Within PBEsol+D3, ordered In₀.₅Ga₀.₅S (R3m, no. 160) (remark: doubtful: it includes the strain energy of another functional's geometry) is found to have an energy of formation of -0.65 eV per atom. A Sb substitutional on S (SbS) (site 1 of 5) in zinc(II) sulfide (Cm, no. 8) (substituted fraction x = 1/15) was studied in LDA (remark: doubtful: it includes the strain energy of another functional's geometry), where its substitution energy equals 3.84 eV. A Ge substitutional on Al (GeAl) (site 3 of 3) in ordered MgGa₀.₅Al₁.₅O₄ (P1, no. 1) (substituted fraction x = 1/6) was studied in MS2 (remark: doubtful), where its net spin moment of the cell equals 0.125 μB and its largest spin moment on one atom equals 0.041 μB. Within r2SCAN, CoNi2Fe (P4/mmm) is found to have a net moment of 1.51 μB per atom.